At the PBEsol level, Ti substituting for Co at the Σ5 (310)[001] symmetric tilt grain boundary in fluorite CoSi2 (one solute atom per 0.89 nm²) (remark: not checked against measurements; a lower, rearranged form isn't counted; the solute relaxes over 1 Å off that site) shows a segregation energy from its most stable form, off the lattice sites beside an empty Co site, in bulk CoSi2 (negative if bound) (most stable site) of -1.86 eV.

According to r2SCAN, Ti substituting for Co at the coincidence interface of Si-terminated CoSi2(111) with N-terminated WC-type TaN(0001) (substituting for Co 0.3 Å from the interface plane, one solute atom per 0.86 nm², matched at 7:12 surface cells, rotated by 10.9°, TaN strained by -2.2% and -2.2%) (remark: not checked against measurements; an idealized interface, with no sites tried inside the TaN; a lower structure may exist; the clean interface may be only metastable; the solute relaxes over 1 Å off that site) has a segregation energy from its most stable form, off the lattice sites beside an empty Co site, in bulk CoSi2 (negative if bound) of -2.65 eV.